AlN, (Hf_{Al}–Ti_{Al}) defect complex, charge 0, spin 1, about C1 symmetry, nucleus: Al with 4 N at 1.86 to 1.91 Å, 3.2 Å from the atom with the most spin; DD-PBE0 on HSE06 geometries; ²⁷Al quadrupolar coupling constant: 3.18 MHz; Voronoi spin population of the atom: 0.009 electrons